| compound | symmetry | system | functional | remark | result |
|---|---|---|---|---|---|
| La2CuSi | P4/mmm | (110) surface, 5.1 Å film | DFT (PBE) | - | near-Fermi-level density of states (DOS, window half-width ≈ 0.2 eV) 1.034 states/eV per atom |
| BaSb2O6 | P-31m | (11-20) surface, 10.8 Å film | DFT (PBEsol) | doubtful: it includes the strain energy of another functional's geometry | specific surface energy 1.09 J m⁻² |
| ordered Hf0.8Zr0.2Se2 | C2/m, No. 12 | 2D sheet, thickness of 2 layers | r2SCAN+D3(BJ) | - | calculated minimum direct band gap 0.850 eV |
| matlockite PbFCl(100) surface | - | 6.1 Å slab | DFT (PBE) | - | E_vac − E_CBM 3.10 eV |